DFT results

When Ni4 Pt7 (P-1) is calculated with r2SCAN meta-GGA (remark: doubtful), the enthalpy of formation is -0.09 eV/atom. When Bi1 O4 P1 (Cmcm) is calculated with GGA-PBEsol, the calculated largest gap near E_F is 3.777 eV and the calculated E_LUMO − E_HOMO is 3.777 eV. When Bi1 O4 P1 (phase not stated) is measured, the optical gap is 4.2 eV (Tauc-type extrapolation, hydrothermal powder, UV-Vis diffuse reflectance). We ran HSE12 on a neutral native Rh interstitial in Au1 Ba5 Rh2 (Fmmm) (supercell size: 32 atoms) and found that its electronic DOS in a window of about ±0.4 eV centered on the Fermi energy is 0.471 states/eV per atom. We ran r²SCAN+rVV10 on 2H-TaS2 (P6_3/mmc) and found that its electronic DOS in a window of about ±0.4 eV centered on the Fermi energy is 0.612 states/eV per atom. We ran GGA-PBEsol on the (001) face of Cu1 Mg1 P1 (P4/nmm) (18.3 Å thick layer) and found that its E_surf is 0.83 J m-2. We ran r²SCAN+D3(BJ) on YbOBr (P4/nmm) and found that its cell parameter a is 3.731 Å and its density ρ is 7.633 g cm⁻³. Measurements on it find a = 3.78, c = 8.362 Å and a density of 7.504 g/cm³. When Al2 Ga1 Ru12 (I4/m) is calculated with DFT-LDA, the calculated electronic band gap is 0.00 eV. We ran GGA-PBEsol on Fe substituting for Hf (6-fold site) in Hf3Si2 (P4/mbm) (1 in 18) and found that its substitution energy is 2.28 eV. We ran r²SCAN+rVV10 on the (010) face of Ca1 In2 Ni2 (C2/m) (11.9 Å thick layer) and found that its workfunction is 3.82 eV. We ran HSE12s on the (110) face of O6 Ra2 Ta1 Tl1 (Fm-3m) (6.0 Å thick layer) and found that its conduction band minimum below the vacuum level is 4.45 eV. We ran r2SCAN meta-GGA on the (100) face of Fr1 H2 Na1 (P4/nmm) (18.0 Å thick layer) and found that its ionization energy is 3.79 eV. When As substituting for P in PNF2 (Cmc21) (1 in 8) is calculated with HSE06+D3, the cell parameter a is 8.576 Å, the unit cell dimension b is 5.308 Å, the lattice parameter c is 4.984 Å, the mean distance between the dopant and its 4 nearest neighbours is 1.695 Å and the relative change in volume per atom is 1.781 %. We ran r2SCAN meta-GGA on Cu4 S6 Sn1 Zr1 (Cm) and found that its enthalpy of formation is -0.69 eV/atom. When the (100) face of Be1 Te4 Zn3 (I-42m) (11.9 Å thick layer) is calculated with HSE06 hybrid DFT, the conduction band minimum below the vacuum level is 4.20 eV. We ran vdW-DF-C09 on S4 Se4 Sn2 Ti1 Zr1 (P-1) and found that its electronic DOS in a window of about ±0.4 eV centered on the Fermi energy is 0.253 states/eV per atom. We ran LAK on a neutral Sr interstitial in Ba2SrBr6 (P31m) (27-atom cell, from the pure elements) (remark: doubtful: it includes the strain energy of another functional's geometry) and found that its defect formation enthalpy ΔH_f is 2.80 eV.